{"compound": "PbFCl-type CaFI", "method": "r2SCAN+D3(BJ)", "calculated band gap Eg [eV]": 4.7}
{"compound": "Ag-Al compound AgAl₃", "space_group": "P4/mmm", "method": "GGA-PBEsol", "formation enthalpy [eV atom⁻¹]": 0.0}
{"compound": "CdV₂Se₄ (cadmium vanadium selenide)", "space_group": "Fd3̄m", "system": "with the lattice vectors of CdCr₂Se₄", "method": "SCAN", "DOS within ~0.4 eV of EF [states/eV per atom]": 0.695, "near-EF spin polarization [%]": 97.65, "largest atomic spin magnetic moment [μB]": 2.017}
{"compound": "full-Heusler Co₂FeSi", "method": "GGA-PBEsol", "remark": "doubtful", "DOS within ~0.2 eV of EF [states/eV per atom]": 0.802, "near-EF spin polarization [%]": -53.77}
{"compound": "Mn3CuAs2", "space_group": "P4mm", "method": "DFT-LDA", "magnetic moment per atom [μ_B/atom]": 1.2}
{"compound": "Ge₂Au₂Te₅", "space_group": "P3̄m1", "system": "-0.8% uniaxial strain parallel to [11̄00]", "method": "DFT-LDA", "remark": "doubtful", "DOS within ~0.2 eV of EF [states/eV per atom]": 0.396}
{"compound": "Ta-Co-Ag compound Ta₄Co₇Ag", "space_group": "C2/m", "method": "DFT-LDA", "calculated band gap Eg [eV]": 0.0}
{"compound": "Ni3Zn3Sn2", "space_group": "Pmm2", "system": "+1% uniaxial strain along [001]", "method": "GGA-PBE", "maximum distance from Ni to its first-shell neighbors [Å]": 3.279, "mean transverse strain ε_trans [%]": -0.359}